Simulation summary

| compound | symmetry | case | theory | result |
|---|---|---|---|---|
| tetragonal Ga<sub>2</sub>NiCo | No. 99 | - | GGA-PBEsol | formation energy from the elements -0.37 eV atom⁻¹ |
| tetragonal Ti<sub>2</sub>Sc<sub>4</sub>N | No. 139 | - | MVS | magnetic moment 0.86 μB per atom |
| Ru3Ni3Ge2Si2 | Cm | -1% biaxial strain in the (010) plane | r²SCAN | computed E<sub>g</sub> 0.00 eV |
| monoclinic Tl<sub>2</sub>GeBr<sub>3</sub>Cl<sub>2</sub>I | No. 8 | on the lattice of Cs2GeBr3Cl2I | GGA-PBEsol | average nearest-neighbor distance 2.638 Å; average Tl-site bond length (12 nearest neighbors) 3.811 Å |